First-principles data

Q: What does r2SCAN+rVV10 give for ZnNi<sub>4</sub>U (F-43m)?
A: The largest atomic moment is 1.44 μB, the magnetisation is 0.00 T, the size of the spin polarisation at Fermi level is 0.00 % and the lead of parallel spins over the best other order is -19 meV per magnetic atom.

Q: What does BEEF-vdW give for Zr2Co2Zn (Immm)?
A: The density is 7.56 g/cm³, the energy above competing phases is 10 meV/atom and the states at Fermi level is 1.01 per eV per atom.

Q: What does r2SCAN give for Bi16MnSn15O56 (P-1)?
A: The formation energy is -1.62 eV/atom.

Q: What does HSE06 give for Al<sub>7</sub>Sc<sub>8</sub>CoF<sub>48</sub> (R-3)?
A: The theoretical band gap is 4.20 eV.

Q: What does r2SCAN give for SnMgAg<sub>2</sub>S<sub>4</sub> (P-42m)?
A: The formation energy is -0.65 eV/atom.

Task: estimate the r2SCAN result for Ti<sub>2</sub>NCl<sub>2</sub> MXene.
Answer: formation energy -1.89 eV/atom

Q: What does HSE06+D3 give for Cd<sub>4</sub>Te<sub>3</sub>Se (P-43m)?
A: The volume is 32.0 Å³/atom.

Task: estimate the r2SCAN+D4 result for ZnCu<sub>2</sub> (P-3m1).
Answer: shear modulus 48 GPa and Young's modulus 131 GPa
Experiment gives ZnCu2 (phase not stated) a Young's modulus of 99.665 GPa (transverse vibrations).